compound, theory, result
I4/mmm TiAl3(101) on R-3m RbDyO2(10-14), r2SCAN+rVV10, shortest interfacial contact distance 1.82 angstrom; interfacial dipole 3.44 eV
hexagonal Ti (0001)/orthorhombic YScO3 (100) junction, r2SCAN+rVV10, shortest interfacial contact distance 1.90 angstrom; interfacial dipole 2.24 eV
cubic YbHg (110)/cubic La2Zr2O7 (110) junction, r2SCAN+rVV10, shortest interfacial contact distance 2.21 angstrom; interfacial dipole 0.99 eV
Fm-3m Ag(100) on Pm-3m SrTiO3(100), r2SCAN+rVV10, shortest interfacial contact distance 2.43 angstrom; interfacial dipole 0.34 eV
monoclinic CuAl (10-1)/triclinic In4Sn3O12 (001) junction, r2SCAN+rVV10, shortest interfacial contact distance 1.77 angstrom; interfacial dipole -0.08 eV
cubic VTc (100)/monoclinic MnPS3 (001) junction, r2SCAN+rVV10, shortest interfacial contact distance 2.26 angstrom
cubic Yb (110)/cubic GaN (110) junction, r2SCAN+rVV10, shortest interfacial contact distance 2.14 angstrom; interfacial dipole -2.11 eV
rhombohedral Pt2Te3 (0001)/cubic MgO (100) junction, r2SCAN+rVV10, shortest interfacial contact distance 3.27 angstrom; interfacial dipole 0.49 eV